Simulation summary

According to r2SCAN, Cr₃RuRh₄ (space group I4/mmm) has a mean Bader basin volume (Cr) of 10.2 Å³, a mean Bader basin volume (Ru) of 14.7 Å³ and a mean Bader basin volume (Rh) of 15.9 Å³. According to r2SCAN+rVV10, BaSnI₄ (space group C2/m) has a mean Bader basin volume (Ba) of 29.4 Å³, a mean Bader basin volume (Sn) of 25.9 Å³ and a mean Bader basin volume (I) of 54.1 Å³. At the r2SCAN level, HfAuAl₂ (space group P4/mmm) shows a mean Bader basin volume (Hf) of 15.0 Å³, a mean Bader basin volume (Au) of 26.4 Å³ and a mean Bader basin volume (Al) of 13.4 Å³. At the r2SCAN+rVV10 level, C₉H₆N₆ (space group P-1) shows a mean Bader basin volume (C) of 9.0 Å³, a mean Bader basin volume (H) of 6.4 Å³ and a mean Bader basin volume (N) of 13.6 Å³.